| formula | system | theory | remark | result |
|---|---|---|---|---|
| substitutional nitrogen (N_O) near the interface in an amorphous Al2O3-on-InGaZn4O7 stack, both layers amorphous | 6.4 Å deep in the a-InGaZn4O7 layer measured from interface 1, bonded to 1 Ga, 1 In and 2 Zn | TASK | one site in one model; a metastable level in HSE06; the glass itself may hold the carrier; a nearby site is lower; a lower state of another sort isn't counted; includes a wider rearrangement of the stack; not converged with the cell's size; the same calculation in HSE06 missed its lab check | (+5/+4) charge transition level above the a-InGaZn4O7 VBM 0.92 eV; (+5/+3) charge transition level above the a-InGaZn4O7 VBM 0.20 eV |
| substitutional zinc (Zn_Hf) near the interface in an amorphous HfO2-on-InGaZn4O7 stack, both layers amorphous | d = 1.1 Å from interface 2 into a-HfO2, local coordination 6 × O | HISS | one site in one model; involves a charge at which the stack's own anions bond to each other; not converged with the cell's size; the same calculation in HSE06 missed its lab check | (0/-2) charge transition level above the a-InGaZn4O7 VBM 1.80 eV |